First-principles data

Within VASP (HSE06 single points, Freysoldt), a 4-coordinated vacancy neighboring one dopant atom in La-doped polar HfO2 for Δμ(O) = −2.6 eV is found to have a relaxation energy E_rel of the first electron of 1.29 eV and a vertical excitation energy of the first trapped electron to the conduction band edge of 3.41 eV.